bare TiC(100), reaction [C4H9S]* + Ru(tmm)(CO)3 → [C4H9S]Ru(tmm)(CO)2* + CO (Ru(tmm)(CO)3 = tricarbonyl(trimethylenemethane)ruthenium) at a full inhibitor layer of butanethiol (bound by BuSH → C4H9S* + H*; 2.5 per nm²), less one molecule per cell,, 1.21 nm² cell, gas at 10 Pa / transition-state theory on rev-vdW-DF2//r2SCAN+rVV10 (remark: not checked against measurements; with estimated vibrations) / log10 of the site-normalised net rate (s⁻¹) at 150 °C, parallel reactions not considered: -9.4 / log10 of the site-normalised net rate (s⁻¹) at 250 °C, parallel reactions not considered: -7.5 / log10 of the site-normalised net rate (s⁻¹) at 350 °C, parallel reactions not considered: -6.6